Computed values

r²SCAN run on Ra2CuO3 (Immm) finished: shortest Cu–O bond length = 1.91 Å, shortest Ra–O bond length = 2.76 Å
r2SCAN+rVV10 run on AsI₂Sc₂ (P3̄m1) finished: formation energy from the elements = -1.5 eV atom⁻¹
HSE run on BrCdCl₂Rb (P4/mmm) finished: calculated E_gap = 2.7 eV
r²SCAN run on C14 Be₂Mo finished: Mo 4d PDOS per atom integrated over occupied states = 5.1, centroid of the occupied Mo 4d PDOS (EF = 0) = -2.37 eV
r²SCAN run on BiP₄Sc₆ (Cmcm) finished: DOS at EF with SOC = 0.35 per eV per atom
r²SCAN run on AgPtZn₂ (Fm3̄m) finished: shortest Ag–Zn bond length = 2.68 Å, shortest Pt–Zn bond length = 2.68 Å
r²SCAN run on AlSi₇Ti₄ (I4̄m2) finished: C11 = 286 GPa, C12 = 119 GPa, C13 = 52.9 GPa, C33 = 226 GPa, C44 = 122 GPa, C66 = 157 GPa
GW (G0W0@r2SCAN) run on AlVO4 (P-1) finished: calculated E_gap = 5.6 eV